First-principles data

compound & space group & method & remark & ω_max(Γ) [cm⁻¹] \\
\hline
Ca₂NbO₄ & I4/mmm & PBEsol & without LO-TO splitting & 684 \\